crystal	space group	system	method	remark	result
Ti2Nb3Ge3	P6_3/mcm, no. 193	-	DFT (r2SCAN)	-	electronic density of states near the Fermi level (within about 0.4 eV) 0.836 states/eV per atom
CaIrNiP2	I-4m2, no. 119	-	DFT (LDA)	-	electronic density of states near the Fermi level (within about 0.4 eV) 0.612 states/eV per atom
TiNb3B4	Pmm2, no. 25	S at the B position (site 4 of 4), 1 in 16	hybrid DFT (HSE06)	-	electronic density of states near the Fermi level (within about 0.4 eV) 0.190 states/eV per atom
Hf3Zr3CoIn2	P-62m, no. 189	-	DFT (LDA)	-	electronic density of states near the Fermi level (within about 0.4 eV) 1.071 states/eV per atom
Au4GeSb3	Pm-3m, no. 221	In at the Au position (next to 6 Sb), 1 in 16	r2SCAN+rVV10	-	electronic density of states near the Fermi level (within about 0.4 eV) 0.403 states/eV per atom
PtPd3Te8	C2/m	-	HSE06+D3(BJ)	-	electronic density of states near the Fermi level (within about 0.4 eV) 0.371 states/eV per atom
Sc5ZrAg4	P4/mmm, no. 123	-	DFT (r2SCAN)	-	electronic density of states near the Fermi level (within about 0.4 eV) 0.954 states/eV per atom
Ge2Si5C5	P3m1	-	HISS	-	electronic density of states near the Fermi level (within about 0.4 eV) 0.083 states/eV per atom
chi-WCo3	-	Ir at the W position, 1 in 6	DFT (r2SCAN)	-	electronic density of states near the Fermi level (within about 0.4 eV) 0.682 states/eV per atom; spin polarization around the Fermi energy 2.52 %; M_tot per cell 13.67 Bohr magnetons; maximum spin magnetic moment on a single atom 0.972 Bohr magnetons
Pd5Al3	Pbam, no. 55	Ni at the Al position (8-fold site), 1 in 12	DFT (r2SCAN)	-	electronic density of states near the Fermi level (within about 0.4 eV) 0.282 states/eV per atom
Y2CoNi3Si4	P-4m2, no. 115	-	DFT (r2SCAN)	doubtful: the average over energy may be far from the value at the Fermi level itself, and can even change the other way	electronic density of states near the Fermi level (within about 0.4 eV) 0.423 states/eV per atom
TaPt2SSe5	P3m1, no. 156	-	r2SCAN+D3(BJ)	-	electronic density of states near the Fermi level (within about 0.4 eV) 0.234 states/eV per atom
Cr3CAs	Cmcm, no. 63	-	hybrid DFT (HSE06)	not the ground state	electronic density of states near the Fermi level (within about 0.4 eV) 0.358 states/eV per atom; spin polarization around the Fermi energy -10.39 %; maximum spin magnetic moment on a single atom 2.170 Bohr magnetons
MgPtPdAu	Pmmm	Cd substituting for Mg, 1 in 8	r2SCAN+rVV10	-	electronic density of states near the Fermi level (within about 0.4 eV) 0.532 states/eV per atom
Ba3Zn4Ga2	C2/m, no. 12	neutral Ga antisite on the Zn site (next to 2 Ga and 1 Zn), 27-atom cell	DFT (r2SCAN)	-	electronic density of states near the Fermi level (within about 0.4 eV) 0.806 states/eV per atom
La2Zn4Ga3Sn	P-4m2	neutral Zn interstitial, 30-atom cell	DFT (PBEsol)	-	electronic density of states near the Fermi level (within about 0.4 eV) 0.271 states/eV per atom
CoPdZrSi2	F222, no. 22	-	DFT (PBEsol)	-	electronic density of states near the Fermi level (within about 0.4 eV) 0.624 states/eV per atom; polycrystalline shear modulus in the Voigt-Reuss-Hill approximation 89.18 GPa; Young's modulus (Voigt–Reuss–Hill average) 230.9 GPa; enthalpy of mixing ΔH_mix from the I4/mmm end members Co2ZrSi2 and Pd2ZrSi2 59.01 meV/atom; isotropic Poisson ratio (VRH) 0.295; isotropic aggregate VP 6.497 km/s
ZrTiMo2Si4	Pmm2, no. 25	-	DFT (PBEsol)	-	electronic density of states near the Fermi level (within about 0.4 eV) 0.628 states/eV per atom
Mg2CdY3Cu3	Amm2	-	DFT (LDA)	-	electronic density of states near the Fermi level (within about 0.4 eV) 0.805 states/eV per atom
Mg5AgZn2	Fmmm, no. 69	-	r2SCAN+SOC	-	electronic density of states near the Fermi level (within about 0.4 eV) 0.300 states/eV per atom
CaScSb	P4/nmm, no. 129	neutral Sc monovacancy, 24-atom cell	HSE12s	-	electronic density of states near the Fermi level (within about 0.4 eV) 0.590 states/eV per atom
Ag6NiF8	R-3, no. 148	-	DFT (PBEsol)	-	electronic density of states near the Fermi level (within about 0.4 eV) 0.364 states/eV per atom; spin polarization around the Fermi energy -50.37 %; maximum spin magnetic moment on a single atom 1.664 Bohr magnetons
Ba2InGa7	P-4m2	neutral O interstitial, 30-atom cell	HISS	-	electronic density of states near the Fermi level (within about 0.4 eV) 0.201 states/eV per atom
Sc3Zr3FeBi2	P-62m, no. 189	-	r2SCAN+SOC	-	electronic density of states near the Fermi level (within about 0.4 eV) 1.110 states/eV per atom